Q: What does DFT-r2SCAN give for Zn4MnSe4S in Imm2, orthorhombic?
A: The elastic constant (C11) is 108 GPa, the elastic constant (C12) is 32.1 GPa, the elastic constant (C13) is 53.6 GPa, the elastic constant (C22) is 107 GPa, the elastic constant (C23) is 53.3 GPa and the elastic constant (C33) is 87.6 GPa.

Q: What does DFT-r2SCAN give for the 155Gd Mössbauer spectrum of Gd2OS2 in P21/c?
A: The mean isomer shift against a source in SmPd3 is 0.54 mm/s.

Q: What does DFT-r2SCAN give for Sr2Cu3ZnGe4 in P-4m2, tetragonal?
A: The shear modulus is 40.7 GPa, the Young's modulus is 104 GPa, the Poisson ratio is 0.28, the density is 6.40 g/cm³, the hydrostatic bulk modulus is 76.7 GPa and the universal anisotropy index is 0.14.

Task: estimate the r2SCAN+rVV10 result for C24H32CoN10O10 in P-1.
Answer: site moments (Co) 2.60 μB

Task: estimate the r2SCAN+rVV10 result for C16H20Mo6N6O22Zn in P-1, triclinic.
Answer: hole mass (at 4° from a) 10 m_e

Q: What does r2SCAN+rVV10 give for K2CuTaS4 in Fddd, orthorhombic?
A: The distance to the next valence band is 0.00 eV.

Experimentally, P (red) has a Debye temperature of 800 K (298 K).
Q: What does r2SCAN+rVV10 give for P in P2/m, monoclinic?
A: The bulk over shear modulus is 1.44, the longitudinal sound speed is 5.05 km/s, the transverse sound speed is 3.04 km/s, the mean sound speed is 3.36 km/s, the Debye temperature is 367 K and the minimum lattice thermal conductivity is 0.83 W/(m K).

Q: What does r2SCAN shifted to the HSE06 gap+SOC give for BaPb2BrF5 in P4/nmm, tetragonal?
A: The refractive index at 589 nm (across c) is 1.99 and the refractive index at 589 nm (along c) is 1.94.

Task: estimate the DFT-r2SCAN result for PtAgZn2 in P4/mmm, tetragonal.
Answer: permittivity at 633 nm (ε1) -9.4 and permittivity at 633 nm (ε2) 9.7

Task: estimate the r2SCAN+rVV10 result for Tl5LaSe4 in C2/m, monoclinic.
Answer: mean Bader charge (Tl) 0.46 e, mean Bader charge (La) 1.83 e and mean Bader charge (Se) -1.04 e

Task: estimate the DFT-r2SCAN result for YRu in Pm-3m, cubic (remark: metallic, and in good metals electrons carry most of the heat).
Answer: electronic thermal conductivity by Wiedemann Franz at 300 K 140 W/(m K), bulk over shear modulus 2.37, longitudinal sound speed 4.80 km/s, transverse sound speed 2.49 km/s, mean sound speed 2.79 km/s, Debye temperature 309 K and minimum lattice thermal conductivity 0.75 W/(m K)

Task: estimate the DFT-r2SCAN result for ErMoB4 in Pbam.
Answer: energy of formation -0.70 eV/atom

Task: estimate the DFT-r2SCAN result for AuInP2 in C2/m, monoclinic.
Answer: elastic constant (C46) -1.5 GPa

Task: estimate the DFT-r2SCAN result for Mg11Rh2 in I-43m.
Answer: reflectance (450 nm) 67 %, reflectance (550 nm) 66 %, reflectance (633 nm) 64 % and reflectance (650 nm) 65 %

Q: What does DFT-r2SCAN give for La2Pd4GaSn in P-3m1?
A: The nearest neighbours (Pd–Ga) is 2.70 Å, the nearest neighbours (Pd–Sn) is 2.73 Å and the nearest neighbours (La–Pd) is 2.97 Å.

Task: estimate the r2SCAN+rVV10 result for C12H18BaN8O10 in C2, monoclinic.
Answer: gap slope with pressure -128 meV/GPa, calculated gap slope with log volume 3.21 eV, calculated least direct gap slope with log volume 3.22 eV and hydrostatic bulk modulus 25.0 GPa

Task: estimate the DFT-r2SCAN result for Mg3Cu5 in P4/mmm, tetragonal.
Answer: electrons per atom (filled shells, Cu 3d) 9.8 and band centre from the Fermi level (filled shells, Cu 3d) -3.08 eV

Q: What does DFT-r2SCAN give for NaGaO2 in Pna21, orthorhombic?
A: The distance to the next valence band is 0.00 eV.

Q: What does DFT-r2SCAN give for YIrGe in P-62m?
A: The mean interband ε2 from 800 to 2500 nm is 19.

Q: What does DFT-r2SCAN give for V2NiPt3 in Cmmm, orthorhombic?
A: The resistivity times mean free path along worst axis is 17.6 ×10⁻¹⁶ Ω m².

Q: What does DFT-r2SCAN give for BaMgAg2Zn in Imm2, orthorhombic?
A: The energy of formation is -0.18 eV/atom.

Task: estimate the r2SCAN+rVV10 result for WP4O13 in P-1, triclinic.
Answer: bulk over shear modulus 1.23, longitudinal sound speed 4.28 km/s, transverse sound speed 2.67 km/s, mean sound speed 2.95 km/s, Debye temperature 377 K and minimum lattice thermal conductivity 0.99 W/(m K)

Q: What does DFT-r2SCAN give for La4IrGe in P21/m, monoclinic?
A: The volume is 30.8 Å³/atom.

Task: estimate the r2SCAN+rVV10 result for Fr4RbP4 in Cm, monoclinic.
Answer: electron mass (at 5° from c) 0.32 m_e, electron mass (along b) 2.1 m_e and electron mass (at 5° from the normal to the bc plane) 3.8 m_e